First-principles data

According to r2SCAN meta-GGA, rhombohedral SnPd2Sr (R-3m) has a Fermi-level DOS projected onto Sr 4d orbitals (per eV per Sr atom) of 0.32, a Fermi-level DOS projected onto Pd 4d orbitals (per eV per Pd atom) of 0.27, a Fermi-level DOS projected onto Sn 5s orbitals (per eV per Sn atom) of 0.036 and a Fermi-level DOS projected onto Sn 5p orbitals (per eV per Sn atom) of 0.80.